{"formula": "beta-FeB", "sg": "Pnma", "xc": "r²SCAN", "free-carrier plasma energy without interband screening [eV]": 3.16, "quasi-static Q_LSPR (−ε1/ε2) at 633 nm": 0.00, "opaque-surface solar absorptance α_sol [%]": 43, "light transmittance τv of a 10 nm layer [%]": 23, "average imaginary part of the interband relative permittivity (800–2500 nm)": 41}